Calculated properties

Compound; Space group; Theory; Cell volume per atom [A^3/atom]
Cu6 Ga4 Sc1; P-6m2, No. 187; r²SCAN; 14.2
Cu1 F6 Ge1; P21/c, No. 14; r²SCAN; 11.4
Al1 Ge3 Y3; Cmcm, No. 63; r²SCAN; 21.7
Ce1 S5 Sr2 Zn1; Cmc21, No. 36; r²SCAN; 24.2
Cr1 O8 Pa2 Sr1; Cmmm, No. 65; r²SCAN; 14.2
Ca1 In4 Pd2; Pnma, No. 62; r²SCAN; 21.7
Ni5 Pd1 Pt6; Cmmm, No. 65; r²SCAN; 13.5
Li2Mn(SO4)2·2H2O; P21/c; r2SCAN+U+rVV10; 9.9
C14H12N2O10Zn; P21/c, No. 14; r2SCAN+rVV10; 9.2
Rh1 Sr1; P63/mmc, No. 194; r²SCAN; 27.3
Co1 Na1 O4 Pa1; Imma, No. 74; r2SCAN+U; 14.1
Pd3 Zn5; Fmmm, No. 69; r²SCAN; 14.0
Fe5 Sc1; F-43m, No. 216; r²SCAN; 13.3
Cl8 Na1 Np2; P-1, No. 2; r2SCAN+rVV10; 27.8
Cr30 P19 U2; P-6, No. 174; r²SCAN; 13.1
Ag1 Cu2 Mg2 Sc5; P4/mbm, No. 127; r²SCAN; 21.0
ordered W0.5Mo0.5Rh; I4/mmm, No. 139; r²SCAN; 14.6
F2 O4 Rb5 Sb1; Amm2, No. 38; r²SCAN; 22.9
Bi2 Pb4 Se5 Te2; R-3m, No. 166; r2SCAN+rVV10; 30.5
I1 O8 Sc1 Tl2; Cmmm, No. 65; r²SCAN; 13.4
P1 S1 Se2 Th4; P2/m, No. 10; r2SCAN+rVV10; 25.1
Na2SrV2O7; R32; r²SCAN; 18.4
La1 Pm1 Rb2 Se4; P2/m, No. 10; r2SCAN+rVV10; 32.7
Ni2CuIn; I4/mmm; r²SCAN; 12.9
Cl8 Cs3 Mn1 Rb3; R-3m, No. 166; r2SCAN+U+rVV10; 38.1
Cl2 K5 O4 Tc1; Amm2, No. 38; r²SCAN; 22.8
Ga1 Ir1 Mg1 Rh1; F-43m, No. 216; r²SCAN; 14.0
Au1 Rh1 S3 Sn1; Cmcm, No. 63; r²SCAN; 20.4
Bi2 O4 Ra1; C2/m, No. 12; r2SCAN+rVV10; 19.6
Ag3Cl5F; P-1; r2SCAN+rVV10; 23.1
Si1 Ti1 Y1; Pnma, No. 62; r²SCAN; 20.6
O1 Zn2 Zr3; P4132, No. 213; r²SCAN; 16.2